{"formula": "NiSnTb", "sg": "Pnma", "xc": "r2SCAN", "ratio of absorption cross-section to particle volume for a small sphere suspended in water at wavelengths of 400 to 700 nm [μm²/μm³]": 16, "ratio of absorption cross-section to particle volume for a small sphere suspended in water at wavelengths of 700 to 1350 nm [μm²/μm³]": 6.9}
{"formula": "Mg6PdIn5", "sg": "Cmmm", "xc": "r2SCAN", "ratio of absorption cross-section to particle volume for a small sphere suspended in water at wavelengths of 400 to 700 nm [μm²/μm³]": 8.8, "ratio of absorption cross-section to particle volume for a small sphere suspended in water at wavelengths of 700 to 1350 nm [μm²/μm³]": 2.6}
{"formula": "Ni2SnTi2", "sg": "Cmmm", "xc": "r2SCAN", "ratio of absorption cross-section to particle volume for a small sphere suspended in water at wavelengths of 400 to 700 nm [μm²/μm³]": 12, "ratio of absorption cross-section to particle volume for a small sphere suspended in water at wavelengths of 700 to 1350 nm [μm²/μm³]": 4.8}
{"formula": "In5Ir", "sg": "Pmma", "xc": "r2SCAN", "ratio of absorption cross-section to particle volume for a small sphere suspended in water at wavelengths of 400 to 700 nm [μm²/μm³]": 11, "ratio of absorption cross-section to particle volume for a small sphere suspended in water at wavelengths of 700 to 1350 nm [μm²/μm³]": 3.3}
{"formula": "Al4IrPdSc2", "sg": "Amm2", "xc": "r2SCAN", "ratio of absorption cross-section to particle volume for a small sphere suspended in water at wavelengths of 400 to 700 nm [μm²/μm³]": 19, "ratio of absorption cross-section to particle volume for a small sphere suspended in water at wavelengths of 700 to 1350 nm [μm²/μm³]": 5.5}
{"formula": "In2Pd9Zn", "sg": "P4/mmm", "xc": "r2SCAN", "ratio of absorption cross-section to particle volume for a small sphere suspended in water at wavelengths of 400 to 700 nm [μm²/μm³]": 17, "ratio of absorption cross-section to particle volume for a small sphere suspended in water at wavelengths of 700 to 1350 nm [μm²/μm³]": 5.2}
{"formula": "Ga2NbNi9", "sg": "P4/mmm", "xc": "r2SCAN", "ratio of absorption cross-section to particle volume for a small sphere suspended in water at wavelengths of 400 to 700 nm [μm²/μm³]": 13, "ratio of absorption cross-section to particle volume for a small sphere suspended in water at wavelengths of 700 to 1350 nm [μm²/μm³]": 2.3}
{"formula": "Ga2InZr2", "sg": "P4/mbm", "xc": "r2SCAN", "ratio of absorption cross-section to particle volume for a small sphere suspended in water at wavelengths of 400 to 700 nm [μm²/μm³]": 11, "ratio of absorption cross-section to particle volume for a small sphere suspended in water at wavelengths of 700 to 1350 nm [μm²/μm³]": 4.5}
{"formula": "BaPdGa", "sg": "P213", "xc": "r2SCAN", "ratio of absorption cross-section to particle volume for a small sphere suspended in water at wavelengths of 400 to 700 nm [μm²/μm³]": 22, "ratio of absorption cross-section to particle volume for a small sphere suspended in water at wavelengths of 700 to 1350 nm [μm²/μm³]": 7.5}
{"formula": "La2Zn4Al3Ge", "sg": "P-4m2", "xc": "r2SCAN", "ratio of absorption cross-section to particle volume for a small sphere suspended in water at wavelengths of 400 to 700 nm [μm²/μm³]": 12, "ratio of absorption cross-section to particle volume for a small sphere suspended in water at wavelengths of 700 to 1350 nm [μm²/μm³]": 4.8}
{"formula": "AsGe3La2Pt4", "sg": "P-4m2", "xc": "r2SCAN", "ratio of absorption cross-section to particle volume for a small sphere suspended in water at wavelengths of 400 to 700 nm [μm²/μm³]": 19, "ratio of absorption cross-section to particle volume for a small sphere suspended in water at wavelengths of 700 to 1350 nm [μm²/μm³]": 7.4}
{"formula": "CoCrIrMo", "sg": "Pmmm", "xc": "r2SCAN", "ratio of absorption cross-section to particle volume for a small sphere suspended in water at wavelengths of 400 to 700 nm [μm²/μm³]": 7.4, "ratio of absorption cross-section to particle volume for a small sphere suspended in water at wavelengths of 700 to 1350 nm [μm²/μm³]": 2.9}
{"formula": "AuGa7Sr2", "sg": "P4mm", "xc": "r2SCAN", "ratio of absorption cross-section to particle volume for a small sphere suspended in water at wavelengths of 400 to 700 nm [μm²/μm³]": 13, "ratio of absorption cross-section to particle volume for a small sphere suspended in water at wavelengths of 700 to 1350 nm [μm²/μm³]": 5.5}
{"formula": "LaIr4Zn8", "sg": "I4/mmm", "xc": "r2SCAN", "ratio of absorption cross-section to particle volume for a small sphere suspended in water at wavelengths of 400 to 700 nm [μm²/μm³]": 20, "ratio of absorption cross-section to particle volume for a small sphere suspended in water at wavelengths of 700 to 1350 nm [μm²/μm³]": 5.6}
{"formula": "Ba2PdGe3", "sg": "Fmmm", "xc": "r2SCAN", "ratio of absorption cross-section to particle volume for a small sphere suspended in water at wavelengths of 400 to 700 nm [μm²/μm³]": 14, "ratio of absorption cross-section to particle volume for a small sphere suspended in water at wavelengths of 700 to 1350 nm [μm²/μm³]": 8.0}
{"formula": "Bi2Te", "sg": "P-3m1", "xc": "r2SCAN+rVV10", "ratio of absorption cross-section to particle volume for a small sphere suspended in water at wavelengths of 400 to 700 nm [μm²/μm³]": 7.2, "ratio of absorption cross-section to particle volume for a small sphere suspended in water at wavelengths of 700 to 1350 nm [μm²/μm³]": 2.4}
{"formula": "GeLaRh6Si3", "sg": "P-6m2", "xc": "r2SCAN", "ratio of absorption cross-section to particle volume for a small sphere suspended in water at wavelengths of 400 to 700 nm [μm²/μm³]": 13, "ratio of absorption cross-section to particle volume for a small sphere suspended in water at wavelengths of 700 to 1350 nm [μm²/μm³]": 4.0}
{"formula": "In9Sc2Sr", "sg": "P4/mmm", "xc": "r2SCAN", "ratio of absorption cross-section to particle volume for a small sphere suspended in water at wavelengths of 400 to 700 nm [μm²/μm³]": 14, "ratio of absorption cross-section to particle volume for a small sphere suspended in water at wavelengths of 700 to 1350 nm [μm²/μm³]": 2.9}
{"formula": "Ba2SiZn5", "sg": "Cmcm", "xc": "r2SCAN", "ratio of absorption cross-section to particle volume for a small sphere suspended in water at wavelengths of 400 to 700 nm [μm²/μm³]": 20, "ratio of absorption cross-section to particle volume for a small sphere suspended in water at wavelengths of 700 to 1350 nm [μm²/μm³]": 4.9}
{"formula": "La3Mg7Ga4", "sg": "C2/m", "xc": "r2SCAN", "ratio of absorption cross-section to particle volume for a small sphere suspended in water at wavelengths of 400 to 700 nm [μm²/μm³]": 17, "ratio of absorption cross-section to particle volume for a small sphere suspended in water at wavelengths of 700 to 1350 nm [μm²/μm³]": 4.7}
{"formula": "CmPd3", "sg": "Pm-3m", "xc": "r2SCAN", "ratio of absorption cross-section to particle volume for a small sphere suspended in water at wavelengths of 400 to 700 nm [μm²/μm³]": 7.9, "ratio of absorption cross-section to particle volume for a small sphere suspended in water at wavelengths of 700 to 1350 nm [μm²/μm³]": 7.4}
{"formula": "Ir3InB", "sg": "Pm-3m", "xc": "r2SCAN", "ratio of absorption cross-section to particle volume for a small sphere suspended in water at wavelengths of 400 to 700 nm [μm²/μm³]": 12, "ratio of absorption cross-section to particle volume for a small sphere suspended in water at wavelengths of 700 to 1350 nm [μm²/μm³]": 3.4}
{"formula": "BaCaCuAl", "sg": "R3m", "xc": "r2SCAN+rVV10", "ratio of absorption cross-section to particle volume for a small sphere suspended in water at wavelengths of 400 to 700 nm [μm²/μm³]": 51, "ratio of absorption cross-section to particle volume for a small sphere suspended in water at wavelengths of 700 to 1350 nm [μm²/μm³]": 5.6}
{"formula": "Al2Cu2IrPdTi2", "sg": "P-4m2", "xc": "r2SCAN", "ratio of absorption cross-section to particle volume for a small sphere suspended in water at wavelengths of 400 to 700 nm [μm²/μm³]": 14, "ratio of absorption cross-section to particle volume for a small sphere suspended in water at wavelengths of 700 to 1350 nm [μm²/μm³]": 4.1}